C40 TiSi2 / HSE06 hybrid DFT / theoretical electronic band gap: 0.00 eV; vs measured: TiSi2 (ε): band gap = 0 eV (metallic, no gap)
cubic CuRu (No. 221) / DFT (PBEsol) / heat of formation: 0.45 eV per atom